Simulation summary

Ge dangling bond (backed by two Si and one Ge) with B in place of the Ge near the interface of SiO2 on relaxed Si0.25Ge0.75(001), in the Si0.25Ge0.75, 1.4 Å away from interface 1 | HISS (remark: one site in one model; not checked against measurements) | passivation reaction energy (negative if exothermic) exchanging atoms with α-rhombohedral B and Ge (Fermi level at mid-gap of Si0.25Ge0.75): 0.65 eV